Simulation summary

Task: estimate the LAK on r2SCAN geometries result for an In atom (neighbours O at 2.12, 2.13, 2.20, 2.29, 2.31 and 2.46 Å; nearest metal Ga at 3.15 Å; 2.14 Å from the defect) at an O vacancy (charge +1; the missing O was bonded to 2 In and 1 Ga; nearest metals Ga at 1.8 Å, In at 2.1 Å, In at 2.3 Å, In at 3.2 Å and Ga at 3.3 Å) in a-In-Ga-O (cation ratio In:Ga = 2:1) (remark: not checked against measurements; a learned potential made the glass; the structure isn't a minimum in HSE06; it may ionize in a larger cell; the isotropic part lacks core polarization; this form is never the stable one in HSE06).
Answer: isotropic hyperfine parameter a for In-115 637 MHz, A_min(¹¹⁵In) (hyperfine principal value of smallest magnitude) 617 MHz, second-strongest principal hyperfine coupling to the indium-115 nucleus 617 MHz and ¹¹⁵In HFCC (largest-magnitude principal component) 678 MHz

Q: What does LAK on r2SCAN geometries give for an In atom (neighbours O at 2.11, 2.12, 2.14, 2.17 and 2.28 Å; nearest metal Ga at 3.11 Å; 4.2 Å from the defect) at an O vacancy with one H 2.3 Å away (charge 0; as H on metal; the missing O was bonded to 2 In and 1 Ga; the metals nearest to the vacant site are Ga at 1.7 Å, In at 1.8 Å, In at 2.5 Å, Ga at 2.9 Å and Zn at 3.1 Å) in amorphous In-Ga-Zn oxide (In:Ga:Zn = 2:3:1) (remark: not checked against measurements; a learned potential made the glass; the isotropic part lacks core polarization; this form is never the stable one in HSE06)?
A: The isotropic hyperfine parameter a for In-115 is 58.1 MHz, the A_min(¹¹⁵In) (hyperfine principal value of smallest magnitude) is 56.0 MHz, the second-strongest principal hyperfine coupling to the indium-115 nucleus is 56.3 MHz and the ¹¹⁵In HFCC (largest-magnitude principal component) is 62.0 MHz.